First-principles data

With r2SCAN+rVV10, we obtain for the reaction O-HfBr3* + H → O-HfBr2* + HBr (ligand's removal by a hydrogen atom; following O-H* + HfBr4 → O-HfBr3* + HBr; the grafted Hf is bonded to one O and one OH of the surface) on α-cristobalite SiO₂(101) terminated by 4.9 non-geminal single silanol groups per nm² (lateral cell area of 1.63 nm²) (remark: not checked against measurements) a binding energy before reaction (negative if bound) of -0.10 eV, a ΔE_rxn from the separated reactants to the separated products of 0.73 eV, an energy of reaction from isolated reactants to adsorbed products, before any product desorbs of 0.35 eV and a desorption energy of the gaseous product of 0.38 eV. Calculations on the reaction H2(g) + Cl* → H* + HCl(g) (exchange with a surface group; the two bonds swap partners) at a surface Si atom on Cl-passivated Si₀.₅Ge₀.₅(001)-(2×1) strained to the Si lattice constant (−2.0%) (lateral cell area of 2.36 nm²) with rev-vdW-DF2//r2SCAN+rVV10 (remark: not checked against measurements; one random arrangement of the alloy) yield a binding energy before reaction (negative if bound) of -0.04 eV, a ΔE_rxn from the separated reactants to the separated products of 0.76 eV, an energy of reaction from isolated reactants to adsorbed products, before any product desorbs of 0.58 eV and a desorption energy of the gaseous product of 0.18 eV.